DFT results

When Cs2CdPbO4 in P2/m is calculated with DFT (r2SCAN), the mean Cs–neighbor distance (6 nearest neighbors) is 3.022 Å.
We ran hybrid DFT (HSE06) on CsNaZnS2 in C2/c and found that its mean Cs–neighbor distance (6 nearest neighbors) is 3.567 Å.